Simulation summary

[r²SCAN] Ca₂CdI₂O₂ (space group C2/m): calculated band gap = 3.28 eV
[WC] Pd₂Pt₇ (space group P-31m): density of states within about 0.2 eV of the Fermi level = 1.866 states/eV per atom
[r2SCAN+rVV10] C₆H₁₀Cl₄N₄Ni (space group P-1) (remark: doubtful): mean electron effective mass = 2.47 electron masses
[r2SCAN-L] Bi2Se2ICl (space group P3m1) (remark: doubtful: it includes the strain energy of another functional's geometry): formation energy = -0.66 eV per atom
[r²SCAN] IrNi₂Si₄ (space group R-3m): formation energy = -0.43 eV per atom
[PET-OMat-S (machine-learned potential)] hexagonal B₂Ti, uniaxially strained by +2.4% along [11-20]: energy relative to the unstrained cell = 8.771 meV/atom, uniaxial stress, positive in tension = 13.68 GPa
[HSE] As₃CuGe₂ (space group Cc): calculated band gap = 0.16 eV
[EAM (force field)] CoCu₄ (space group P4₂/m): lowest optical phonon at the zone centre (negative if imaginary) = 121.4 cm⁻¹
[GGA-PBEsol] PdF2-type CoF₂, up-up-down-down magnetic structure: net magnetic moment = 0.00 μB per atom
[GGA-PBEsol] Co6In5Al (space group Cmmm) (remark: without LO-TO splitting): highest zone-center phonon frequency = 287 cm⁻¹
[r²SCAN] C₈MoSi₅Ta₂ (space group R3m): density of states within about 0.4 eV of the Fermi level = 0.310 states/eV per atom
[r²SCAN] AgTaO3 (space group C2/m): onset of strong absorption (10 per μm) = 3.531 eV, reflectance at 589 nm = 16.52 %, refractive index at 589 nm = 2.369, extinction coefficient at 589 nm = 0.000, refractive index at 193 nm = 2.174
[SevenNet-l3i5 (machine-learned potential)] KInSe2 (space group R-3m): shear modulus (Hill average) = 15.22 GPa, Young's modulus (Hill average) = 39.64 GPa, elastic constant C11 = 56.95 GPa, elastic constant C12 = 29.64 GPa, elastic constant C13 = 18.46 GPa, elastic constant C33 = 55.11 GPa
[SCAN] AlAs₃Ga₃P (space group Pmm2), uniaxially strained by -3% along [100]: calculated band gap = 1.09 eV
[r²SCAN] delafossite AgAlO₂ (space group R-3m), uniaxially strained by -1.6% along [1-100]: energy relative to the unstrained cell = 2.756 meV/atom, uniaxial stress, positive in tension = -4.837 GPa
[r2SCAN+D3(BJ)] Cl₃Si (space group R-3) (remark: doubtful: two programs disagree under rev-vdW-DF2): mean electron effective mass = 1.44 electron masses